Calculated properties

| Crystal | Space group | Case | Theory | Calculated VBM–CBM gap [eV] | observed |
|---|---|---|---|---|---|
| tetragonal PtPdSi$_4$ | P4/mmm, No. 123 | at 15 GPa | HISS | 0.0 | - |
| GeCl2 | P212121 | - | LDA | 2.3 | - |
| Ba2ScO3F | P4/nmm | -2.4% uniaxial strain along [001], other dimensions held | HSE06 | 5.1 | - |
| orthorhombic Ti$_4$Pt$_4$Sn$_3$Si | Pmm2, No. 25 | - | r²SCAN | 1.0 | - |
| tetragonal BaAl$_2$Te$_4$ | I422, No. 97 | - | B1WC | 2.4 | - |
| 2H-WSe$_2$ | - | - | DD-r²SCANH | 1.5 | band gap 1.22 eV (indirect) |
| cubic NbNi$_3$ | Pm$\bar{3}$n, No. 223 | - | r²SCAN+rVV10 | 0.0 | - |
| FeCd2Ag | P4/mmm | +2% biaxial strain in the (001) plane | LDA | 0.0 | - |